Calculations on a sheet of SnAu2F8 (P-1) (1 layer) with LDA (remark: doubtful) yield a direction-averaged hole mass m<sub>h</sub> (harmonic mean) of 7.505 m_e.

Calculations on a substitutional Ge impurity at the Si site (Ge<sub>Si</sub>) in Cu<sub>2</sub>CdSiS<sub>4</sub> (No. 31) (1 in 4) with HSE06 yield a substitution energy E<sub>sub</sub> of 0.99 eV.

Calculations on a substitutional Zr impurity at the Ti site (Zr<sub>Ti</sub>) in Ti<sub>2</sub>Mo (No. 139) (1 in 18) with BEEF-vdW yield a mean density of states in a window of roughly ±0.4 eV centred on E<sub>F</sub> of 1.520 states/eV per atom.

Calculations on a neutral vacancy on the As sublattice (V<sub>As</sub>) in In<sub>7</sub>P<sub>2</sub>As<sub>2</sub>Sb<sub>3</sub> (No. 119) (28-atom cell) with r2SCAN yield a mean radial displacement of the defect's first coordination shell (positive outward) of -0.127 Å and a greatest distance moved by any host atom of 1.054 Å.

Calculations on TaNi6Zn (P-6m2) with HSE06 (remark: doubtful: the average over energy may be far from the value at the Fermi level itself, and can even change the other way) yield a mean density of states in a window of roughly ±0.4 eV centred on E<sub>F</sub> of 0.336 states/eV per atom.

Calculations on Zr<sub>4</sub>IrRhCo<sub>2</sub> (No. 38) with r2SCAN yield an average bond length from Rh to its 11 closest atoms of 2.897 Å.

Calculations on a substitutional I impurity at the Te site (I<sub>Te</sub>) (site 1 of 3) in a sheet of Ta<sub>2</sub>Te<sub>3</sub> (1 in 18) with TM yield a mean density of states in a window of roughly ±0.4 eV centred on E<sub>F</sub> of 0.342 states/eV per atom.

Calculations on an AuIn(10-10) slab (No. 194) (11.2 Å film) with HSE06 yield a workfunction of 3.99 eV.

Calculations on a film with its surfaces parallel to the (110) planes of Cs<sub>2</sub>In<sub>2</sub>As<sub>2</sub>S (about 12 Å thick (on the ordered crystal's own axes)) with HSE06 yield a computed minimum vertical band gap of 1.853 eV.

Calculations on a film with its surfaces parallel to the (100) planes of Ca<sub>2</sub>MgPt<sub>2</sub> (about 9 Å thick, with Ba for the outermost Ca) with optB88-vdW (remark: doubtful) yield a mean density of states in a window of roughly ±0.2 eV centred on E<sub>F</sub> of 0.452 states/eV per atom.

Calculations on Na substituting for Ba in cubic perovskite BaMoO3 (Pm-3m) (25% Na) with PBEsol+DMFT yield a largest screened d-shell local moment in the paramagnetic phase of 0.356 μ_B and a maximum instantaneous local moment of a d shell of 1.723 μ_B.

With TM, we obtain for a RuRh<sub>2</sub>Pt(100) slab (No. 119) (9.5 Å film) (remark: doubtful) a mean density of states in a window of roughly ±0.2 eV centred on E<sub>F</sub> of 1.482 states/eV per atom.

With HSE06, we obtain for a substitutional Sn impurity at the Bi site (Sn<sub>Bi</sub>) in LiBaBi (No. 194) (1 in 8) a computed maximum gap around the Fermi energy of 0.849 eV and a computed E<sub>gap</sub> (HOMO-LUMO) of 0.000 eV.

With MACE-MPA-0 (machine-learned potential), we obtain for a K<sub>2</sub>Pb<sub>2</sub>Ge<sub>2</sub>O<sub>7</sub>(10-10) slab (No. 147) (15.0 Å film) a specific surface energy of 0.55 J m⁻².

Calculations on a CaIr<sub>2</sub>Sn<sub>2</sub>(110) slab (No. 129) (8.7 Å film) with HISS+SOC yield a mean density of states in a window of roughly ±0.2 eV centred on E<sub>F</sub> of 0.365 states/eV per atom.

Calculations on the (001) surface of Na5InO4 (Pmmn) (10.9 Å film) with PBEsol yield an E<sub>vac</sub> − E<sub>VBM</sub> of 4.42 eV.